Simulation summary

r2SCAN gives BaSrCoGe (Pm) (1 + 1 superlattice) a mean distance from Sr to its 6 nearest neighbours of 3.178 Å and a mean distance from Ba to its 6 nearest neighbours of 3.282 Å.